L12 ScIr3 (Pm-3m); RPBE; lattice parameter along the a axis: 3.9646 Å
Gd-doped layered hexagonal GaN (16.7% of cation sites, layers held flat), in-plane cell vectors of the wurtzite phase's (0001) plane scaled by -3% biaxial strain, one special quasi-random Ga40Gd8N48 cell; DFT (PBEsol) (remark: not checked against measurements); unit-cell edge length a: 3.194 Å; unit-cell dimension along the c axis: 5.968 Å
zinc blende GaN with Ca on 16.7% of the cation sites and Si on 16.7% of the cation sites, stress-free, one quasi-random Ga32Ca8Si8N48 cell; r2SCAN meta-GGA (remark: not checked against measurements); unit-cell edge length a: 4.560 Å
Ruddlesden–Popper (RP) compound Ca3Hf2O7, (001) film at -2% biaxial strain, space group Cmc21, the ideal Ruddlesden-Popper cell's axes a ≤ b; DFT-LDA (remark: not checked against measurements); unit-cell edge length a: 3.886 Å; b: 3.886 Å; length of lattice vector c: 19.840 Å; volume per formula unit: 149.83 Å^3; avg. ∠M–X–M (X = anion linking MX₆ octahedra): 144.8 °
polar orthorhombic (Pca21) HfO2 with Sn on 6.25% of the cation sites, (001) film at -2% biaxial strain, one quasi-random Hf30Sn2O64 cell; r2SCAN+rVV10 (remark: not checked against measurements); unit-cell edge length a: 5.130 Å; lattice parameter b: 4.915 Å; unit-cell dimension along the c axis: 5.111 Å
Sc,F-codoped polar orthorhombic ZrO2 (Pca2₁) with Sc on 6.25% of cation sites and F on 3.12% of anion sites, stress-free, Zr30Sc2O62F2 SQS supercell, one configuration; DFT (PBEsol) (remark: not checked against measurements); unit-cell edge length a: 5.254 Å; lattice parameter b: 5.048 Å; unit-cell dimension along the c axis: 5.075 Å
wurtzite AlN with Sc on 33.3% of the cation sites, (0001) film at 0% biaxial strain, one quasi-random Al32Sc16N48 cell; r2SCAN meta-GGA (remark: not checked against measurements); unit-cell edge length a: 3.264 Å; unit-cell dimension along the c axis: 5.014 Å
wurtzite AlN with Ca on 8.33% of the cation sites and Hf on 8.33% of the cation sites, (0001) film at -3% biaxial strain, one quasi-random Al40Ca4Hf4N48 cell; r2SCAN meta-GGA (remark: not checked against measurements); unit-cell edge length a: 3.111 Å; unit-cell dimension along the c axis: 5.166 Å
gadolinium-doped HfO2 in the polar Pca2_1 phase, Gd on 6.25% of cation sites with compensating V_O on 1.56% of O sites, (001) growth plane, -3% biaxial strain, disorder represented by a single quasi-random Hf30Gd2O63 supercell; r2SCAN+rVV10 (remark: not checked against measurements); unit-cell edge length a: 5.093 Å; lattice parameter b: 4.885 Å; unit-cell dimension along the c axis: 5.183 Å
magnesium and tantalum co-doped zinc blende AlN, 33.3 at.% Mg and 16.7 at.% Ta on the cation sublattice, stress-free, Al24Mg16Ta8N48 SQS supercell, one configuration; r2SCAN+rVV10 (remark: not checked against measurements); unit-cell edge length a: 4.552 Å
anatase cell of 16 TiO2 units with 1 N and 1 F occupying O positions, stress-free orthorhombic cell (Pmm2), most stable ordering examined, axes of the anatase prototype with a ≤ b; DFT (PBEsol) (remark: not checked against measurements); unit-cell edge length a: 3.770 Å; b: 3.788 Å; length of lattice vector c: 9.550 Å; volume per formula unit: 34.10 Å^3
rock salt GaN with Er on 16.7% of the cation sites, stress-free, one quasi-random Ga40Er8N48 cell; r2SCAN+rVV10 (remark: not checked against measurements); unit-cell edge length a: 4.404 Å